Task: estimate the one-shot HSE06 on r2SCAN+rVV10 orbitals and geometries result for a free-standing (001) film of 8 cation layers cut from polar orthorhombic (Pca21) ZrO2 (polar axis c, with 1 × (OH⁻ added on the positive face and H⁺ added on the negative face) per 27 Å² cell) (remark: not checked against measurements; sensitive to the arrangement of H; the k-mesh can miss a band edge).
Answer: ionization energy at the positive polar face 7.35 eV, ionization potential (IP) of the negative polar face 7.22 eV, electron affinity of the positive polar surface 2.32 eV, electron affinity E_vac − EC on the side with negative bound polarization charge 2.19 eV and theoretical bandgap (counting any surface states) 5.03 eV

Task: estimate the HSE06 on r2SCAN+rVV10 geometries result for an m-Hf₀.₅Zr₀.₅O₂ (010) slab in vacuum (P21/c, 6 cation layers) (strained +3% along both in-plane axes, Hf and Zr on alternating atomic planes, nothing adsorbed) (remark: not checked against measurements; the k-mesh can miss a band edge).
Answer: ionization energy of the surface with the higher vacuum level 8.67 eV, ionization energy (IE) on the side with the lower vacuum energy 8.58 eV, E_vac − E_CBM at the surface with the higher vacuum level 3.56 eV, electron affinity (EA) on the lower-vacuum-level side 3.46 eV and theoretical bandgap (counting any surface states) 5.11 eV